| compound | space group | system | method | remark | result |
|---|---|---|---|---|---|
| monoclinic TeSe2 | C2 | under biaxial strain of -1.5% in the (010) plane | PET-OMAD-S+D3(BJ) (machine-learned potential) | doubtful: it relaxed to a cell whose proportions differ from the given one's by over 8% | energy relative to the unstrained cell -10.60 meV/atom; mean in-plane stress, positive in tension -0.709 GPa |
| cubic RhAgCaH6 | F-43m | +1.5% uniaxial deformation along [001], cell otherwise fixed | DFT (PBEsol) | - | energy relative to the unstrained cell 0.643 meV/atom; uniaxial stress, positive in tension 1.486 GPa |
| tetragonal NbSbP2O10 | P4mm | under biaxial strain of +1.6% in the (001) plane | DFT (PBEsol) | - | energy relative to the unstrained cell 6.865 meV/atom; mean in-plane stress, positive in tension 5.744 GPa |
| trigonal lithium metaniobate | - | +2.4% uniaxial deformation along [0001], cell otherwise fixed | optPBE-vdW | - | energy relative to the unstrained cell 3.758 meV/atom; uniaxial stress, positive in tension 5.021 GPa |
| tetragonal GaZn2PN4 | I-4 | under biaxial strain of +3% in the (001) plane | r2SCAN meta-GGA | - | energy relative to the unstrained cell 14.25 meV/atom; mean in-plane stress, positive in tension 6.945 GPa |
| Ba2LaNbO6 | C2/m | -1% uniaxial strain along [100] | r2SCAN meta-GGA | - | energy relative to the unstrained cell 0.791 meV/atom; uniaxial stress, positive in tension -1.592 GPa |
| rhombohedral ZnSiAs2 (zinc silicon diarsenide) | R3m | under biaxial strain of +1% in the (11-20) plane | HSE06 hybrid DFT | - | energy relative to the unstrained cell 1.768 meV/atom; mean in-plane stress, positive in tension 1.262 GPa |
| 15R-SiC | R3m | -1.6% uniaxial strain along [11-20] | Tersoff (force field) | - | energy relative to the unstrained cell 3.762 meV/atom; uniaxial stress, positive in tension -7.263 GPa |
| tetragonal TiZr2HfO8 | P-42m | under biaxial strain of -1% in the (100) plane | PET-OMat-S (machine-learned potential) | - | energy relative to the unstrained cell 2.761 meV/atom; mean in-plane stress, positive in tension -4.096 GPa |
| AcKSe2 | R-3m | -3% biaxial strain in the (0001) plane | DFT (PBEsol) | - | energy relative to the unstrained cell 13.68 meV/atom; mean in-plane stress, positive in tension -2.236 GPa |
| ZrCu2Ni2Ga | Imm2 | +1% biaxial strain in the (001) plane, other dimensions held | PET-OMat-S (machine-learned potential) | - | energy relative to the unstrained cell 2.617 meV/atom; mean in-plane stress, positive in tension 3.001 GPa |
| tetragonal Ca3SrS4 | P4/mmm | +1.5% uniaxial deformation along [110], cell otherwise fixed | DFT (PBEsol) | - | energy relative to the unstrained cell 2.062 meV/atom; uniaxial stress, positive in tension 1.816 GPa |
| rock-salt baria | - | under biaxial strain of -2.4% in the (001) plane | SevenNet-l3i5 (machine-learned potential) | - | energy relative to the unstrained cell 11.21 meV/atom; mean in-plane stress, positive in tension -3.588 GPa |
| tetragonal AlBAs2 | P-4m2 | under biaxial strain of +0.75% in the (001) plane | DFT (PBEsol) | - | energy relative to the unstrained cell 1.070 meV/atom; mean in-plane stress, positive in tension 1.265 GPa |
| cubic ZrHfBa2O6 | Fm-3m | under biaxial strain of -3% in the (001) plane | BEEF-vdW | - | energy relative to the unstrained cell 31.87 meV/atom; mean in-plane stress, positive in tension -11.83 GPa |
| wurtzite BP | P63mc | +3% uniaxial strain along [11-20], other dimensions held | GFN1-xTB (tight binding) | - | energy relative to the unstrained cell 11.43 meV/atom; uniaxial stress, positive in tension 9.895 GPa |
| tetragonal B2PSb | P-4m2 | +2.25% [110]/[001] shear strain | PET-MAD-S 1.6 (machine-learned potential) | - | energy relative to the unstrained cell 3.149 meV/atom; shear stress 3.017 GPa |
| rhombohedral Li2RbSbBr6 | R-3 | under biaxial strain of -0.8% in the (0001) plane | mBEEF | - | energy relative to the unstrained cell 0.461 meV/atom; mean in-plane stress, positive in tension -0.193 GPa |
| hexagonal Ti6SeO5 | P-62m | under biaxial strain of -2% in the (10-10) plane | CHGNet 0.3.0 (machine-learned potential) | - | energy relative to the unstrained cell 4.899 meV/atom; mean in-plane stress, positive in tension -4.096 GPa |
| IrRhPt10 | I4/mmm | -1.5% biaxial strain in the (001) plane | PET-OMAD-S (machine-learned potential) | - | energy relative to the unstrained cell 5.773 meV/atom; mean in-plane stress, positive in tension -4.470 GPa |
| monoclinic GaKSe2 | C2/c | +2.4% (001) biaxial strain, out-of-plane dimension fixed | DFT-LDA | - | energy relative to the unstrained cell 3.984 meV/atom; mean in-plane stress, positive in tension 0.886 GPa |
| rhombohedral Ti2ZrSe6 | R-3 | under biaxial strain of +3% in the (0001) plane | HSE06+D3(BJ) | - | energy relative to the unstrained cell 17.63 meV/atom; mean in-plane stress, positive in tension 4.222 GPa |
| SrCaGe2Se4 | P2/m | +1.2% biaxial strain in the (001) plane | r²SCAN+rVV10 | - | energy relative to the unstrained cell 1.956 meV/atom; mean in-plane stress, positive in tension 1.016 GPa |
| B3 zinc monoxide | - | under biaxial strain of -1.6% in the (110) plane | MACE-MPA-0 (machine-learned potential) | - | energy relative to the unstrained cell 4.141 meV/atom; mean in-plane stress, positive in tension -3.345 GPa |